DFT results

Formula  Space group  System  Functional  Remark  Result
Ca$_3$GaN$_3$  P6$_3$/m  -  r2SCAN  -  D$_{calc}$ 3.44 g/cc; E$_{coh}$ per atom 4.31 eV/atom
NbN on nitride planes Al·Al·Al·Al·Al·Al·Al·Al on GaN at −2.4% strain, In in channel plane 4  -  -  Ours   (PBE)  planes in order from the GaN  areal carrier density 21.5 10¹²/cm²; averaged barrier height φ$_{avg}$ 1.84 eV; minimum nitride-plane buckling 0.61 angstrom; 2D electron gas depth 8.18 angstrom; energy splitting between quantized subbands 1.19 eV
Ag$_2$WS$_4$ (silver tungsten sulfide)  I-42m  -  r2SCAN+rVV10  -  calculated min. direct gap 1.84 eV
Hf2GeO6  I41/a  -  GLLB-SC  -  calculated offset of the lowest direct bandgap above the fundamental bandgap with the GLLB-SC functional 0.00 eV
WS2, doped with 10^20.64 cm⁻³ Nb, grown at 1100 °C with anion share 0.7  -  -  VASP (PBEsol with hybrid band edges)  -  log₁₀(p/cm⁻³) 20.64; thermal ionisation energy of the acceptor 0.186 eV; μ − μ$_{sat}$ 0.140 eV
Na$_2$CdCl$_4$  Pbam  -  r2SCAN+rVV10  -  calculated band-gap energy 4.36 eV
K3AsSe4  R3c  -  r2SCAN+rVV10  -  magnetization M 0.00 μB per atom
Ba$_4$Ge$_4$H  Pmmn  (001) face  r2SCAN+rVV10  -  electron work function 1.79 eV